* Ni4CrSe8 (space group F-43m): HSE06 (remark: not the ground state; doubtful: the cells may be in different spin or electronic states, so their differences needn't come from the stated change) volume 20 Å³/atom
* hexagonal Ti$_{2}$ZrRuN$_{4}$ (space group P-6m2, #187), pressurized to 9 GPa: r2SCAN volume 10 Å³/atom